wurtzite Al$_{0.67}$Sc$_{0.33}$N alloyed with In at 8.33% of the cation sites, stress-free, one quasi-random Al28Sc16In4N48 cell, uniform polarization reversal through the layered hexagonal structure by HSE06 on r2SCAN+rVV10 geometries (remark: not checked against measurements) → energy barrier to polarisation reversal, ΔE$_{b}$ 103.6 meV per formula unit
gas-phase dissociation Ga(iPr)3⁺ → Ga(iPr)2 + iPr⁺ by ωB97M-V//ωB97X-D3(BJ) (remark: not checked against measurements) → energy change on dissociation at 0 K 2.54 eV
atomic N adsorbed on hydroxylated α-Al2O3(0001), with 15.3 bridging OH per nm², coverage 0.73 per nm² by r2SCAN+rVV10 (remark: at best metastable, as a reacted form is lower in r2SCAN+rVV10) → Bader charge on the adsorbate (net, positive for electron loss) -0.02 e, change in vacuum level on adsorption 0.07 eV, unsigned net spin moment of the adsorbate by Hirshfeld population analysis 2.90 μB
gaseous ReO(NH2), name: amidooxorhenium by PBE0-D3(BJ)//ωB97X-D3(BJ) (remark: not checked against measurements; a ground state's spin is unsure) → adiabatic electron affinity (EA_a) 1.33 eV, anion VDE 1.61 eV
gas-phase reaction PbF3 → PbF2 + F by CCSD(T)//PBE0-D3(BJ) → bond dissociation enthalpy (BDE) at 298 K 122.4 kJ mol⁻¹
amorphous SiO2 with 4.1 OH per nm², carrying the product of O-H* + Ru(EtCp)(dmpd) → O-Ru(EtCp)* + Hdmpd, H2 adsorbed, 1.45 nm² cell, gas at 10 Pa by transition-state theory on r2SCAN+rVV10 (remark: not checked against measurements; one patch of a glass that a learned potential made; the precursor's own reaction is doubtful; the slab has a lower form) → base-10 logarithm of the equilibrium fractional coverage of the intact adsorbate at 250 °C, without reactions -6.9
reaction SiHFCl(g) + e⁻ → SiHCl⁺(g) + F(g) + 2e⁻ by ωB97M-V//ωB97X-D3(BJ) (remark: not checked against measurements) → reaction threshold energy from thermochemistry at 0 K 14.11 eV
Cu vacancy on Al-terminated D513 Cu2Al3(0001), top atoms shifted to the lowest form found in the cut's own cell by r²SCAN (remark: not checked against measurements; its lowest form is Al vacancy plus Al on Cu's site; a lower path may exist; this form of the face wouldn't be stable in equilibrium; an unusually large prefactor, for which the harmonic approximation is untested) → attempt frequency (Vineyard) 3600 THz